Simulation summary

hydroxylated monoclinic HfO2(001) slab carrying 7.6 bridging OH groups per square nanometer, band of the bend of OH bonded to two Hf (the highest in wavenumber of 3 such; one mode per cell) at the reacting site after the step O-H* + O-MoO2Cl* → (O)2MoO2* + HCl (earlier: MoO2Cl2 binds at O-H and loses Cl as HCl), A_cell = 1.1 nm²
functional: PBEsol
remark: not checked against measurements; the product may have lower forms; rough, from few k-points
IR intensity per cell summed over both in-plane directions: 140 km/mol

(101)-oriented alpha-cristobalite SiO2 with 4.9 Q3 Si-OH surface sites per nm², band of the rock of CH3 bonded to N (the 3rd highest in wavenumber of 4 such; 5 modes per cell) at the reacting site after the step O-SiMe3* + SiH(NMe2)3 → O-SiH(NMe2)2* + SiMe3(NMe2) (earlier: SiMe3(NMe2) binds at O-H and loses NMe2 as HNMe2), A_cell = 1.6 nm²
functional: rev-vdW-DF2
remark: not checked against measurements; the product may have lower forms
infrared intensity I_⊥ (per cell, field perpendicular to the surface plane): 120 km/mol

bare Mo(110), band of the twist of CH2 bonded to C and two Mo (mixed with the twist of CH2 bonded to C and three Mo; rock of CH2 bonded to C and two Mo; one mode per cell) at the reacting site after the step Et* → CH2=CH2* + H* (earlier: Et is adsorbed alone), 1.1 nm² cell
functional: rev-vdW-DF2
remark: not checked against measurements; the product may have lower forms
infrared intensity I_⊥ (per cell, field perpendicular to the surface plane): 0.0 km/mol

bare (0001)-oriented Ru, band of the umbrella of CH3 bonded to In (2 modes per cell) at the reacting site after the step InMe3 → InMe2* + Me*, A_cell = 1.0 nm²
functional: r2SCAN+rVV10
remark: not checked against measurements; the product may have lower forms
infrared intensity I_⊥ (per cell, field perpendicular to the surface plane): 14 km/mol

bare Si(001)-2×1, band of the antisymmetric Sn-H stretch of SnH3 bonded to Ge (one mode per cell) at the reacting site after the step SnH4(g) → SnH3* + H* (at neighbouring atoms of two dimers in one row (bare Ge and bare Ge)), A_cell = 2.4 nm²
functional: rev-vdW-DF2
remark: not checked against measurements; the product may have lower forms
infrared intensity I_⊥ (per cell, field perpendicular to the surface plane): 10 km/mol

β-Si3N4(0001) with 6.0 NH2 and 6.0 NH per nm², band of the wag of CH2 bonded to C and Si (mixed with the bend of NH bonded to two Si; one mode per cell) at the reacting site after the step N-H* + Si(nPr)(OMe)3 → N-Si(nPr)(OMe)2* + MeOH, 1.5 nm² cell
functional: r2SCAN+rVV10
remark: not checked against measurements; the product may have lower forms
infrared intensity I_⊥ (per cell, field perpendicular to the surface plane): 28 km/mol

bare (111)-oriented Cu, band of the bend of CH bonded to two C and Cu (the 8th highest in wavenumber of 8 such; one mode per cell) at the reacting site after the step RuCp2 → Ru(C5H5)* + C5H5*, A_cell = 0.9 nm²
functional: r2SCAN+rVV10
remark: not checked against measurements; the product may have lower forms
infrared intensity I_⊥ (per cell, field perpendicular to the surface plane): 0.0 km/mol

Ir(111) with 0.25 ML of O in fcc hollows, (2×2), band of the skeletal bend at CH bonded to two C and Ru (mixed with the bend of CH bonded to two C and Ru; skeletal bend at Ru bonded to 10 C; the higher in wavenumber of 2 such; one mode per cell) at the reacting site after the step RuCp2 → C10H9Ru* + H* (RuCp2 dissociates at a C-H bond of a ring), A_cell = 1.0 nm²
functional: PBEsol
remark: not checked against measurements; the product may have lower forms
infrared intensity I_⊥ (per cell, field perpendicular to the surface plane): 0.6 km/mol

TiN(111) with a full layer of NH in place of the next N layer, band of the N-H stretch of weakly hydrogen-bonded NH bonded to three Ti (4 modes per cell) at the reacting site after the step N-H* + MoO2Cl2 → N-MoO2Cl* + HCl, A_cell = 0.9 nm²
functional: r2SCAN+rVV10
remark: not checked against measurements; an idealized termination; the product may have lower forms
infrared intensity I_⊥ (per cell, field perpendicular to the surface plane): 55 km/mol

a-InGaZnO4 with 6.9 surface OH sites per nm², band of the skeletal bend at C bonded to three C and N (mixed with the rock of CH3 bonded to C; the 2nd highest in wavenumber of 3 such; one mode per cell) at the reacting site before the step O-H* + O-SiH2(NHtBu)* → (O)2SiH2* + tBuNH2 (earlier: SiH2(NHtBu)2 binds at O-H and loses NHtBu as tBuNH2), A_cell = 1.2 nm²
functional: r2SCAN+rVV10
remark: not checked against measurements; one small patch, and a learned potential made the glass
infrared intensity I_⊥ (per cell, field perpendicular to the surface plane): 0.0 km/mol

hydroxylated hexagonal La2O3(0001), with 10.0 OH per nm², band of the antisymmetric deformation of CH3 bonded to Si (6 modes per cell) at the reacting site after the step O-H* + SiMe3(NMe2) → O-SiMe3* + HNMe2, 1.2 nm² cell
functional: r2SCAN+rVV10
remark: not checked against measurements; one of several forms of this termination; the product may have lower forms
infrared intensity I_⊥ (per cell, field perpendicular to the surface plane): 4.9 km/mol

surface-hydroxylated α-Al2O3(0001) with bridge-bonded OH at an areal density of 15.3 nm⁻², band of the O-H stretch of OH bonded to Hf (one mode per cell) at the reacting site after the step O-H* + O-Hf(OH)3* → (O)2Hf(OH)2* + H2O (earlier: HfCl4 binds at O-H and loses Cl as HCl, then H2O replaces the grafted group's Cl with OH, releasing HCl (three times)), A_cell = 1.4 nm²
functional: PBEsol
remark: not checked against measurements; the product may have lower forms
infrared intensity I_⊥ (per cell, field perpendicular to the surface plane): 52 km/mol